{"formula": "Si", "sg": "Fd-3m", "case": "Ge on Si's site at the Lomer edge dislocation, Burgers vector 1/2⟨110⟩, line along ⟨110⟩, glide plane (001), core structure: 5/7 ring, one defect per 15.4 Å of line", "xc": "DFT (r2SCAN)", "remark": "this method missed its lab check; the crystal between the cell's cores is strongly sheared", "binding energy to the dislocation in charge state 0 (positive = attractive) [eV]": 0.20}
{"formula": "SiC (silicon carbide)", "sg": "P6₃mc, hexagonal", "case": "As substituting for Si at the C-core basal-plane 90° Shockley partial, 4H polytype, Burgers vector 1/3⟨1-100⟩, line along ⟨11-20⟩, glide plane (0001), core structure: glide set, with the double-period reconstruction, one defect per 12.3 Å of line", "xc": "HSE06 on r2SCAN geometries", "remark": "the same calculation in r2SCAN missed its lab check in Si", "binding energy to the dislocation in charge state +1 (positive = attractive) [eV]": 0.28}